Calculated properties

## Na2ZnGeO4 in Pna21, no. 33
hybrid DFT (HSE06) results
calculated electronic band gap: 4.50 eV

## SiN (silicon mononitride) in Pbca, no. 61
hybrid DFT (HSE06) results
calculated electronic band gap: 3.40 eV

## Cs2Ti6O6N3 in P21/c, no. 14
DFT (r2SCAN) results
calculated electronic band gap: 0.00 eV

## ReGaSi in P4/nmm
DFT (r2SCAN) results
calculated electronic band gap: 0.33 eV

## NaScHf2S6 in C2/m, no. 12
hybrid DFT (HSE06) results
calculated electronic band gap: 2.33 eV

## Cs2Mg2RhSb3O12 in P-1
hybrid DFT (HSE06) results
calculated electronic band gap: 3.01 eV

## Nb2SnC (niobium tin carbide) in P-3m1, no. 164
DFT (r2SCAN) results
calculated electronic band gap: 0.00 eV
measured: Nb2SnC (P63/mmc): band gap 0 eV (a metal, no gap)

## PbGd8O13 in P21/m
DFT (r2SCAN) results
calculated electronic band gap: 2.77 eV

## BiHf17Sn6O48 in P2, no. 3
hybrid DFT (HSE06) results
calculated electronic band gap: 1.87 eV

## BaSrC3 in P21/m, no. 11
hybrid DFT (HSE06) results
calculated electronic band gap: 1.00 eV

## Tl2WO6 in P321, no. 150
hybrid DFT (HSE06) results
calculated electronic band gap: 2.26 eV

## Sr5N3 in Cmcm, no. 63
hybrid DFT (HSE06) results
calculated electronic band gap: 0.00 eV

## BaCaMgMoO6 in R3, no. 146
DFT (r2SCAN) results
calculated electronic band gap: 2.72 eV

## Li2PdGeO4 in Pnnm, no. 58
hybrid DFT (HSE06) results
calculated electronic band gap: 0.53 eV

## La3Bi2Ga3O12 in P1, no. 1
DD-r2SCANH with spin-orbit coupling results
calculated electronic band gap: 3.67 eV

## Ag3BiAl4O12 in Im-3, no. 204
hybrid DFT (HSE06) results
calculated electronic band gap: 2.27 eV